Calculations on CsCl-type CsAu (space group Pm-3m) (shells: Au 6s) with PBEsol-1/2 on Au 6s yield an Eg (PBEsol-1/2, Au 6s corrected) of 2.38 eV. In the lab, CsAu (Pm-3m) shows an optical gap of 2.5 eV (strong excitonic absorption threshold, weaker absorption at lower energies, optical absorption).